1. free-standing (001) slab of polar orthorhombic (Pca21) Hf$_{0.5}$Zr$_{0.5}$O$_2$ with 6 cation layers, spontaneous polarization along c, Hf/Zr/Hf/Zr plane sequence, 3 H$_2$O/26 Å² adsorbed on each face, 1 H⁺/26 Å² shifted from the + face to the − face: r2SCAN+rVV10 (remark: not checked against measurements) surface energy per unit area (mean of both faces, relative to the crystal and free H2O at 0 K) -0.58 J/m², E$_{rel}$ w.r.t. monoclinic P21/c bulk and H$_2$O(g) at 0 K -120.1 meV per cation, total energy of the corresponding bulk phase relative to the bulk m-phase (P21/c) 39.3 meV per cation
2. a free-standing (100) film of 7 cation layers cut from body-centred tetragonal (P42/mnm) AlN, indexed on a 5.3 × 5.3 × 3.1 Å cell, bare: PBEsol on r2SCAN+rVV10 geometries (remark: not checked against measurements) surface energy per unit area (mean of both faces) 1.70 J/m², total energy with respect to the bulk wurtzite structure (space group P63mc) 324.0 meV per cation, energy of the crystal that it was cut from relative to the bulk wurtzite (P63mc) phase 76.8 meV per cation, magnitude of the vacuum-level step across the film 0.00 eV
3. Pbcn ZrO$_2$ (101) slab in vacuum (8 cation layers), Miller indices referred to a 5.0 × 5.6 × 5.2 Å cell, 2 H$_2$O adsorbed per 41 Å² surface cell on each side: r2SCAN on r2SCAN+rVV10 geometries (remark: the same calculation in r2SCAN+rVV10 missed its lab check; the Pbcn crystal isn't quite a minimum; it may have no barrier to the lower form; only metastable) surface energy per unit area (mean of both faces, relative to the crystal and free H2O at 0 K) 0.19 J/m²
4. palladium silicide (10-10) surface (P-62m, hexagonal), outer planes as cut: Pd/Si/Pd/Pd2Si at depths of 0.0/0.3/0.7/2.2 Å: rev-vdW-DF2 (remark: not checked against measurements) surface energy per unit area 1.67 J/m²
5. CuAl2 (I4/mcm), (111) surface, outer planes as cut: Al/Cu2/Al/Al2 at depths of 0.0/0.2/0.4/1.0 Å, axes: 6.0 × 6.0 × 4.9 Å: RPBE//rev-vdW-DF2 (remark: not checked against measurements) surface energy per unit area (at mid-range chemical potentials) 1.06 J/m²
6. a free-standing (-101) film of 8 cation layers cut from monoclinic (P21/c) HfO2, at -1.5% biaxial strain, bare: PBEsol on r2SCAN+rVV10 geometries (remark: not checked against measurements) surface energy per unit area (mean of both faces, relative to the equally strained crystal) 1.50 J/m², formation energy from unstrained monoclinic (P21/c) bulk 408.0 meV per cation, energy of the corresponding bulk at the same strain with respect to unstrained monoclinic (P21/c) bulk 15.0 meV per cation, magnitude of the vacuum-level step across the film 0.00 eV
7. silver (557) surface (Fm-3m, cubic), miscut from (111), without reconstruction: LDA on rescaled PBEsol geometries (remark: not checked against measurements) surface energy per unit area 1.26 J/m² [measured: Ag (Fm-3m): mean surface energy = 1.14 J/m² (crystal-vapour)]
8. unsupported ultrathin film of alpha-phase Al$_2$O$_3$ (corundum, R-3c) consisting of 12 cation layers parallel to (10-10), Miller indices referred to a 4.8 × 4.8 × 13.0 Å cell, 3 H$_2$O adsorbed per 62 Å² surface cell on each side: r2SCAN+rVV10 (remark: this method missed its lab check) surface energy per unit area (mean of both faces, relative to the crystal and free H2O at 0 K) 0.94 J/m², average adsorption energy E$_{ads}$ per H$_2$O molecule, referenced to the clean slab (negative if favourable) -2.196 eV